crystal & space group & functional & remark & formation energy per atom [eV per atom] \\
\hline
ordered WSe0.5Te1.5 & P3m1 & LDA & doubtful: it includes the strain energy of another functional's geometry & -0.15 \\